First-principles data

| Crystal | Space group | Case | Method | Remark | Result | experimental value |
|---|---|---|---|---|---|---|
| Mo$_{3}$ZrS$_{5}$Te$_{3}$ | P3m1, No. 156 | point defect As$_\text{S}$ (site 4 of 5), 1/20 substitution | rVV10 | - | density of states within about 0.4 eV of the Fermi energy 0.312 states/eV per atom; max. atomic spin moment m$_{s}$ 0.000 μB | - |
| HfTaSi | I4/mmm | (001) surface, 14.5 Å film | vdW-DF-cx | - | density of states within about 0.2 eV of the Fermi energy 0.560 states/eV per atom | - |
| manganese iron germanide (Mn$_{4}$FeGe$_{3}$) | P$\bar{3}$1m, No. 162 | point defect V$_\text{Mn}^{0}$ (8-fold site), calculated in a cell of 32 atoms | HSEsol | - | density of states within about 0.4 eV of the Fermi energy 0.299 states/eV per atom; spin polarization ratio near the Fermi energy -22.09 %; net magnetic moment of the simulation cell (spin only) 62.62 μB; max. atomic spin moment m$_{s}$ 3.857 μB | - |
| ScZrN2 | R-3m | As substituting for N, 1 in 14 | LDA | doubtful: it includes the strain energy of another functional's geometry | energy of substitution 5.09 eV | - |
| SrAuZn3 | I4mm | neutral B interstitial, 25-atom cell | HSE06 | - | density of states within about 0.4 eV of the Fermi energy 0.394 states/eV per atom | - |
| anorpiment (As$_{2}$S$_{3}$) | - | point defect Zn$_\text{As}$ (site 1 of 4), 1/16 substitution | PBEsol+D3(BJ) | - | computed maximum gap around the Fermi energy 1.638 eV; computed E$_{gap}$ (HOMO-LUMO) 0.000 eV | undoped As2S3 (orpiment, P21/c): band gap 2.6 eV (approximate) |
| Zn$_{4}$CdSe$_{2}$Te$_{3}$ (010) | Cm, No. 8 | 8.5 Å slab | HSE06 | - | ionisation energy 5.97 eV | - |
| scandium indium gallium nitride (ScInGaN$_{3}$) | Cm, No. 8 | point defect Ga$_\text{i}^{0}$, calculated in a cell of 36 atoms | r2SCAN | doubtful: the result may have an error that comes from the set-up or the analysis | maximum displacement of a host atom from its unrelaxed position 1.872 Å | - |
| InAlSe2 | Cc | Bi substituting for Se (site 2 of 2), 1 in 16 | TM | doubtful: it includes the strain energy of another functional's geometry | energy of substitution 2.28 eV | - |
| Ta-Nb-Co compound TaNbCo | Fmmm, No. 69 | point defect Ir$_\text{Co}$, 1/12 substitution | HSE06 | - | energy of substitution -1.50 eV | - |
| strontium osmium hydride (Sr$_{2}$OsH$_{6}$) | Fm$\bar{3}$m, No. 225 | point defect Na$_\text{Sr}$, 1/8 substitution | r2SCAN | - | net magnetic moment of the simulation cell (spin only) 1 μB; max. atomic spin moment m$_{s}$ 0.121 μB | - |
| Pd-Ag-Bi compound Pd$_{6}$Ag$_{5}$Bi | Cmmm, No. 65 | (010)-oriented surface, 6.2 Å slab | r2SCAN+rVV10 | - | surface energy γ 1.59 J/m2 | - |
| RbTlIn2Cl4 | P2/m | - | HSE06 | doubtful | electron effective mass 0.42 m0 | - |
| PbB$_{2}$Se$_{4}$ (100) | I422, No. 97 | 7.4 Å slab | TASK | - | E$_{vac}$ − E$_{CBM}$ 3.23 eV | - |
| potassium hafnium tantalum oxide (K$_{2}$HfTaO$_{6}$) | Fm$\bar{3}$m, No. 225 | point defect La$_\text{K}$, 1/8 substitution | r2SCAN | - | density of states within about 0.4 eV of the Fermi energy 0.366 states/eV per atom | - |
| CrNiGe | Cmcm | neutral Ge-on-Cr antisite, 24-atom cell | HSE06 | - | density of states within about 0.4 eV of the Fermi energy 0.288 states/eV per atom; spin polarization ratio near the Fermi energy 4.43 %; net magnetic moment of the simulation cell (spin only) 2.688 μB; max. atomic spin moment m$_{s}$ 3.373 μB | - |
| hafnium niobium platinum germanide (HfNbPt$_{2}$Ge$_{2}$) | Pmn2$_{1}$, No. 31 | - | MACE-MPA-0 (machine-learned potential) | - | shear modulus (VRH average) 73.18 GPa; VRH Young's modulus 196.2 GPa; Γ-point frequency of the computational cell's topmost phonon branch 225.1 1/cm; E$_{mix}$ (ref. HfPtGe and NbPtGe, both Pnma) 2.714 meV atom⁻¹; Poisson's ratio (Voigt–Reuss–Hill average) 0.340; polycrystalline longitudinal elastic wave velocity v$_{l}$ 4.724 km s⁻¹ | - |
| Y$_{4}$SiGeS$_{2}$ (100) | I$\bar{4}$m2, No. 119 | 5.6 Å slab | SG4 | - | computed band-gap energy 0.00 eV | - |
| Ga2SnTe | I-42d | (110) surface, 6.5 Å film | HSE06 | - | computed band-gap energy 0.34 eV | - |
| In$_{3}$Hg$_{2}$Ag$_{3}$Te$_{2}$Se$_{6}$ | P1, No. 1 | - | HSE06 | - | computed band-gap energy 0.56 eV | - |
| PtSeTe | P3m1, No. 156 | point defect V$_\text{Se}^{0}$ (site 2 of 4), calculated in a cell of 36 atoms | r2SCAN+rVV10 | - | mean outward displacement of first-shell atoms from the defect site 0.004 Å; maximum displacement of a host atom from its unrelaxed position 0.182 Å | - |
| kesterite SnZnCu$_{2}$S$_{4}$ | - | point defect Pd$_\text{Zn}$, 1/4 substitution | DD-RSH-CAM | - | computed maximum gap around the Fermi energy 0.648 eV; computed E$_{gap}$ (HOMO-LUMO) 0.000 eV; max. atomic spin moment m$_{s}$ 0.000 μB | - |
| Cu$_{2}$GeS$_{2}$Se | Imm2, No. 44 | point defect Mg$_\text{Cu}$, 1/10 substitution | r2SCAN+rVV10 | - | energy of substitution -1.44 eV | - |
| Mo2Si3Ge | Amm2 | - | MACE-MPA-0 (machine-learned potential) | - | formation energy per atom -0.40 eV atom⁻¹ | - |
| Mg2Cd3SSe4 | Imm2 | neutral Se vacancy (next to 3 Cd and 1 Mg), 30-atom cell | r2SCAN | - | mean outward displacement of first-shell atoms from the defect site -0.325 Å; maximum displacement of a host atom from its unrelaxed position 0.637 Å | - |
| W-Rh compound WRh$_{3}$ | P6$_{3}$/mmc, No. 194 | point defect Mg$_\text{W}$, 1/6 substitution | PBEsol+DMFT | - | largest persistent d-electron local moment in the paramagnet 0.085 μB; max. d-shell μ$_{inst}$ 1.279 μB | - |
| Zr4RhGa | I422 | (100) surface, 6.6 Å film | r2SCAN | - | density of states within about 0.2 eV of the Fermi energy 0.817 states/eV per atom | - |
| Hg$_{3}$S$_{2}$Se | Cm, No. 8 | point defect V$_\text{Hg}^{0}$ (next to 2 S and 2 Se), calculated in a cell of 36 atoms | HSE06 | - | computed maximum gap around the Fermi energy 0.509 eV; computed E$_{gap}$ (HOMO-LUMO) 0.000 eV | - |
| BaCaAu2 | Fm-3m | (110) surface, 8.0 Å film | LDA | - | WF 2.19 eV | - |
| VWTa₂S₈ | P-6m2, #187 | - | PBEsol+DMFT | - | largest persistent d-electron local moment in the paramagnet 0.563 μB; max. d-shell μ$_{inst}$ 1.841 μB | - |
| Pt$_{2}$VS$_{3}$Se$_{3}$ | Cm, No. 8 | free-standing 2D crystal, 1L | r2SCAN+D3(BJ) | - | formation energy per atom -0.49 eV atom⁻¹ | - |
| aluminum selenide (AlSe) | P6$_{3}$mc, No. 186 | free-standing 2D crystal, 4-layer stack | r2SCAN+D3(BJ) | - | E$_{vac}$ − E$_{CBM}$ 3.93 eV | - |